First-principles data

Q: What does SevenNet-0 (machine-learned potential) give for an atomically thin sheet of Ga3InS4?
A: The energy of mixing from GaS and InS as such sheets is 10.59 meV/atom.

Task: estimate the LDA result for the (001) surface of MnP-type NiSi (Pnma) (thickness t = 8.4 Å).
Answer: work function 4.55 eV
Experimentally, NiSi (Pnma) has a work function of 4.82 eV.